First-principles data

At the r2SCAN level, the (1 1 0) surface plane of Sr-Ca-Ga compound Sr2CaGa8 (Immm) shows a WF of 3.56 eV. At the r2SCAN level, the (1 0 0) surface plane of Li-In-Ga compound LiInGa2 (P4/mmm) shows a specific surface energy of 0.58 J/m^2. At the r2SCAN+rVV10 level, GeSiTe3 (R3m) shows a calculated band gap of 0.00 eV. At the r2SCAN level, Cs3GaOS2 (P21/c) shows an atomic volume of 31.7 Å^3/atom. According to r2SCAN, with independent particles, 1T-lithium titanium disulfide has an imaginary refractive index k of the film at 248 nm of 1.73 and a film refractive index at 248 nm of 2.70. At the r2SCAN level, AlTa3O6 (aluminum tantalum oxide) (P6_322) shows a mass density of 10.13 g/cm³, an energy relative to the most stable decomposition products of 127 meV per atom and an E_coh per atom of 7.10 eV/atom. According to r2SCAN, TbNiGeH2 (P63/mmc) has an atomic volume of 11.6 Å^3/atom. According to r2SCAN+U, ZnNiP2O7 (P2_1/c) has a thermal-conductivity-weighted median phonon mean free path Λ50 at room temperature (Boltzmann transport, r2SCAN with Hubbard U) of 33.0 nm and a four-phonon contribution to the total scattering rate of heat-carrying phonons at room temperature (BTE, r2SCAN+U) of 10.0 %. At the r2SCAN level, Cs2Au6Br (P-3) (wavelength: 633, thickness: 10) shows a ΔR between polarizations at 633 nm of 38 points. At the DD-r2SCANH with spin-orbit coupling level, WO3 (tungsten trioxide) (R3c) shows an offset of the lowest direct gap above the band gap computed with DD-r²SCANH of 0.04 eV. According to an optimally tuned hybrid (PBE-based), Sr3WO6 (tristrontium tungstate) (P2_1/c) has an optimally tuned short-range exact-exchange fraction of 23.9 % and a Wannier spread Ω of the orbital used for tuning of 1.27 Å². According to r2SCAN, from the optical spectrum, Hf31C16N16 (R3m) (wavelength: 633, thickness: 10) has a Drude plasma energy ħω_p of 5.00 eV.